Calculated properties

Task: estimate the r2SCAN+rVV10 result for the band of the bend of CH bonded to two C and Ru (mixed with the C-C stretch of CH bonded to two C and Ru; the highest in wavenumber of 5 such; 2 modes per cell) at the reacting site before the step O-Ru(C5H5)* + HCOOH → O-Ru(O2CH)* + CpH (earlier: RuCp2 binds at O-H and loses Cp as CpH) on α-cristobalite SiO2(101) with 4.9 single silanols per nm² (1.6 nm² cell) (remark: such values missed their lab check in r2SCAN+rVV10).
Answer: ω<sub>harm</sub> (intensity-weighted mean) 1414 1/cm and ν̃_harm with H replaced by ²H 1293 1/cm

Task: estimate the HSE06 at r2SCAN's lattice result for a defect pair of N replacing O and a missing Y atom (N<sub>O</sub>–V<sub>Y</sub>) in cubic yttrium oxide (Ia-3, cubic) (charge 0, C1 symmetry, local vibrational mode: the only one, mainly a stretch of O-N) (remark: its lab check passed, but had no case like this).
Answer: harmonic frequency 1521 1/cm

Task: estimate the RPBE at r2SCAN's lattice result for C replacing As (C<sub>As</sub>) in zincblende boron arsenide (charge -1, Td symmetry, local vibrational mode: the 2nd highest of 4, mostly of atoms other than the defect's C, 3-fold degenerate, in a phonon gap) (remark: its lab check passed, but had no case like this).
Answer: vibrational wavenumber in the harmonic approximation using a cell with 64 sites and a single k point 587 1/cm

Task: estimate the r2SCAN+rVV10 result for the band of the C-O stretch of O bonded to C and two Mo (the 2nd highest in wavenumber of 3 such; one mode per cell) at the reacting site after the step Ru(dmbd)(CO)3 → Ru(dmbd)(CO)2* + CO* (dmbd = 2,3-dimethylbutadiene) on bare Mo(110) (1.1 nm² cell) (remark: such values missed their lab check in r2SCAN+rVV10; the product may have lower forms).
Answer: harmonic vibrational frequency 1153 1/cm and ν̃_harm with H replaced by ²H 1153 1/cm

Task: estimate the DFT-r2SCAN result for a defect pair of a missing O atom and interstitial H (V<sub>O</sub>–H<sub>i</sub>) in cubic scandium oxide (charge +1, C1 symmetry, local vibrational mode: the 2nd highest of 3) (remark: the H fills the vacancy).
Answer: harmonic frequency 960 1/cm

Task: estimate the rev-vdW-DF2 result for the band of the C-H stretch of CH2 bonded to C and N (mixed with the symmetric C-H stretch of CH3 bonded to N; the lower in wavenumber of 2 such; 3 modes per cell) at the reacting site after the step Si-H* + Hf(NEtMe)4 → Si-Hf(NEtMe)3* + HNEtMe on H-saturated Si<sub>0.5</sub>Ge<sub>0.5</sub>(100)-(2×1) with one H per dimerized surface atom (lateral cell size 1.2 nm²) (remark: one random arrangement of the alloy; the product may have lower forms).
Answer: ω<sub>harm</sub> (intensity-weighted mean) 2868 1/cm

Task: estimate the rev-vdW-DF2 result for the band of the antisymmetric Al-O stretch of O bonded to three Al and Hf (mixed with the Al-O stretch of O bonded to three Al and Hf; Hf-O stretch of O bonded to three Al and Hf; the lower in wavenumber of 2 such; one mode per cell) at the reacting site before the step HfCl3* → HfCl2* + Cl* (earlier: HfCl4 dissociates at its bond to Cl) on adsorbate-free (0001) surface of the α polymorph of Al<sub>2</sub>O<sub>3</sub> (lateral cell size 1.4 nm²) (remark: such values missed their lab check in r2SCAN+rVV10; other bonds also changed, which the equation doesn't show).
Answer: harmonic vibrational frequency 741 1/cm

Q: What does DFT-PBEsol give for the band of the bend of SH bonded to Ge (2 modes per cell) at the reacting site after the step S-H* + Hf(NMe2)4 → S-Hf(NMe2)3* + HNMe2 on Ge(100)-(2×1), with one SH and one H on each dimer, and every SH on the same side of the row (1.3 nm² cell) (remark: the product may have lower forms)?
A: The ω<sub>harm</sub> (intensity-weighted mean) is 747 1/cm.

Q: What does r2SCAN+rVV10 give for the band of the bend of CH bonded to two C, Ir and Pt (mixed with the C-C stretch of CH bonded to two C and Pt; wag of CH2 bonded to C and Ir; the 4th highest in wavenumber of 5 such; one mode per cell) at the reacting site after the step Pt(MeCp)Me3 → C9H15Pt* + H* (Pt(MeCp)Me3 dissociates at a C-H bond of the ring's methyl) on clean Ir(111) surface (lateral cell size 1.0 nm²) (remark: such values missed their lab check in r2SCAN+rVV10; the product may have lower forms)?
A: The harmonic vibrational frequency is 1017 1/cm.

Task: estimate the RPBE at r2SCAN's lattice result for a defect pair of C replacing O and Y replacing Zr (C<sub>O</sub>–Y<sub>Zr</sub>) in HZO (Pc, monoclinic) (polar orthorhombic phase, Hf and Zr in alternate (001) planes, charge +1, at a 3-fold site of O, C1 symmetry, local vibrational mode: the only one) (remark: its lab check passed, but had no case like this).
Answer: harmonic frequency 900 1/cm

Task: estimate the RPBE at r2SCAN's lattice result for Al on Ga's site next to Si on Ga's site in wurtzite GaN (P63mc) (charge +1, Cs symmetry, local vibrational mode: the 3rd highest of 9 found about its light atoms, mainly a stretch of N-Si) (remark: further local modes may be missing; may lie within the host's longitudinal optical band).
Answer: harmonic frequency 770 1/cm

Q: What does DFT-PBEsol give for the band of the O-H stretch of hydrogen-bonded OH bonded to two Hf (the higher in wavenumber of 2 such; one mode per cell) at the reacting site after the step O-H* + MoF6 → O-MoF5* + HF on hydroxylated monoclinic HfO2(-111), with 2.3 terminal OH and 2.3 bridging OH per nm² (1.3 nm² cell) (remark: such values missed their lab check in r2SCAN+rVV10; other bonds also changed, which the equation doesn't show; the product may have lower forms)?
A: The harmonic vibrational frequency is 3495 1/cm.

Task: estimate the rev-vdW-DF2 result for the band of the antisymmetric Si-Cl stretch of Cl bonded to Ru and Si (one mode per cell) at the reacting site after the step SiCl4 → SiCl3* + Cl* on clean Ru(0001) surface (lateral cell size 1.0 nm²) (remark: such values missed their lab check in r2SCAN+rVV10; the product may have lower forms).
Answer: harmonic vibrational frequency 357 1/cm

Task: estimate the RPBE at r2SCAN's lattice result for a defect pair of a substitutional Al impurity and a substitutional B impurity (Al<sub>C</sub>–B<sub>C</sub>) in diamond (carbon) (charge +1, nearly C3v symmetry, local vibrational mode: the 2nd highest of 2).
Answer: harmonic frequency 1354 1/cm

Task: estimate the rev-vdW-DF2 result for the band of the bend of OH bonded to Ga (4 modes per cell) at the reacting site before the step O-H* + SiMe3(NMe2) → O-SiMe3* + HNMe2 on GaAs(110) passivated with one OH group on every outermost Ga and one H atom on every outermost As (lateral cell size 1.4 nm²).
Answer: ω<sub>harm</sub> (intensity-weighted mean) 840 1/cm

Task: estimate the PBEsol at r2SCAN's lattice result for a defect pair of Be replacing Si and interstitial O (Be<sub>Si</sub>–O<sub>i</sub>) in 4H-silicon carbide (4H polytype, charge 0, Cs symmetry, local vibrational mode: the highest of 2, shared by the defect's Be and O).
Answer: vibrational wavenumber in the harmonic approximation using a cell with 96 sites and a single k point 1075 1/cm

Q: What does r2SCAN+rVV10 give for the band of the wag of H bonded to two B (mixed with the bend of BH bonded to B and Si; wag of BH2 bonded to B; the higher in wavenumber of 2 such; one mode per cell) at the reacting site after the step Si-H* + B2H6 → Si-B2H5* + H2 on Si(100)-(2×1), with one H on each dimer atom (1.2 nm² cell) (remark: the product may have lower forms)?
A: The harmonic vibrational frequency is 959 1/cm and the ν̃_harm with H replaced by ²H is 685 1/cm.

Task: estimate the r2SCAN+rVV10 result for a loss peak (mostly the bend of NH bonded to two Si) in the infrared difference spectrum (after less before, reacting groups only, field normal to the surface, 20 cm-1 line width) of the step N-HfCl3* + N2H4 → N-HfCl2(NHNH2)* + HCl (earlier: HfCl4 binds at N-H and loses Cl as HCl) on β-Si3N4(0001) with 6.0 NH2 and 6.0 NH per nm² (1.5 nm² cell) (remark: such values missed their lab check in r2SCAN+rVV10; the product may have lower forms).
Answer: harmonic vibrational frequency 1212 1/cm

Task: estimate the DFT-PBEsol result for the band of the bend of OH bonded to three La (mixed with the Hf-O stretch of O bonded to Hf and three La; skeletal bend at La bonded to eight O; the 2nd highest in wavenumber of 3 such; one mode per cell) at the reacting site after the step O-HfCl3* + H2O → O-HfCl2(OH)* + HCl (earlier: HfCl4 binds at O-H and loses Cl as HCl) on hydroxylated hexagonal La<sub>2</sub>O<sub>3</sub>(0001) surface with 10.0 OH/nm² (lateral cell size 1.2 nm²) (remark: such values missed their lab check in r2SCAN+rVV10; one of several forms of this termination; the product may have lower forms; less sure, as it couples to atoms that were held).
Answer: harmonic vibrational frequency 638 1/cm

Q: What does DFT-PBEsol give for the band of the Si-S stretch of SH bonded to Si and Zn (one mode per cell) at the reacting site after the step S-H* + SiMe3(NMe2) → S-SiMe3* + HNMe2 on zincblende ZnS(110) surface with one H<sub>2</sub>S adsorbed per surface Zn atom and 1/3 of the molecules dissociated to SH + H (lateral cell size 1.2 nm²) (remark: the product may have lower forms)?
A: The harmonic vibrational frequency is 412 1/cm.

Q: What does HSE06 at r2SCAN's lattice give for a defect pair of Y replacing Al and interstitial H (Y<sub>Al</sub>–H<sub>i</sub>) in wurtzite aluminum nitride (P6<sub>3</sub>mc, hexagonal) (charge +1, Cs symmetry, local vibrational mode: the highest of 4, mainly a stretch of N-H)?
A: The harmonic frequency is 3382 1/cm.

Task: estimate the PBEsol at r2SCAN's lattice result for interstitial H (H<sub>i</sub>) in cubic zinc telluride (F-43m, cubic) (charge -1, C2v symmetry, local vibrational mode: the highest of 4, an asymmetric Zn-H-Zn stretch).
Answer: vibrational wavenumber in the harmonic approximation using a cell with 64 sites and a single k point 1349 1/cm

Q: What does DFT-r2SCAN give for a defect pair of C replacing As and Te replacing As (C<sub>As</sub>–Te<sub>As</sub>) in zincblende aluminum arsenide (F-43m, cubic) (charge 0, Cs symmetry, local vibrational mode: the 5th highest of 13 found about its light atoms, mostly of atoms other than the defect's C, in a phonon gap) (remark: its lab check passed, but had no case like this; further local modes may be missing)?
A: The harmonic frequency is 317 1/cm.

Task: estimate the rev-vdW-DF2 result for the band of the O-H stretch of hydrogen-bonded OH bonded to Ga and In (the higher in wavenumber of 2 such; one mode per cell) at the reacting site before the step O-H* + O-WF5* → (O)2WF4* + HF (earlier: WF6 binds at O-H and loses F as HF) on OH-terminated amorphous InGaZnO<sub>4</sub> (6.9 OH nm⁻²) (lateral cell size 1.2 nm²) (remark: such values missed their lab check in r2SCAN+rVV10; one small patch, and a learned potential made the glass).
Answer: harmonic vibrational frequency 3509 1/cm

Q: What does r2SCAN+rVV10 give for the band of the bend of NH bonded to C and two W (mixed with the bend of CH bonded to two C and W; the higher in wavenumber of 2 such; 2 modes per cell) at the reacting site after the step aniline → NHPh* + H* (aniline dissociates at a bond to H) on clean W(110) surface (lateral cell size 1.1 nm²) (remark: such values missed their lab check in r2SCAN+rVV10; the product may have lower forms)?
A: The ω<sub>harm</sub> (intensity-weighted mean) is 1211 1/cm and the ν̃_harm with H replaced by ²H is 957 1/cm.

Q: What does PBEsol at r2SCAN's lattice give for Li on Zn's site next to interstitial Li in wurtzite ZnO (P63mc) (charge 0, Cs symmetry, local vibrational mode: the 3rd highest of 8, mostly of atoms other than the defect's Li and Li) (remark: its lab check passed, but had no case like this; the structure may be metastable in r2SCAN; may lie within the host's longitudinal optical band)?
A: The harmonic frequency is 569 1/cm.

Q: What does DFT-r2SCAN give for a defect pair of Mo replacing W and interstitial H (Mo<sub>W</sub>–H<sub>i</sub>) in 2H-tungsten disulfide (P6<sub>3</sub>/mmc, hexagonal) (2H polytype, at the measured lattice, charge 0, Cs symmetry, local vibrational mode: the highest of 4, mainly a stretch of S-H) (remark: rough, as the stretch pulls hard on its neighbours)?
A: The harmonic frequency is 2026 1/cm, the wavenumber ν̃ in the harmonic approximation for ²H on the defect's H site is 1450 1/cm and the harmonic frequency with ³⁴S substituted for ³²S at a site 1.40 Å from the defect's H is 2025 1/cm.

Q: What does r2SCAN+rVV10 give for the band of the Mo-Cl stretch of Cl bonded to Mo (one mode per cell) at the reacting site after the step MoO2Cl2 → MoO2Cl* + Cl* on bare Rh(111) (1.0 nm² cell) (remark: such values missed their lab check in r2SCAN+rVV10; the product may have lower forms)?
A: The harmonic vibrational frequency is 413 1/cm.